DFT results

- MgPbSnS3 in P3m1, (11-20) surface, 9.9 Å film: PBEsol surface formation energy 0.47 J/m2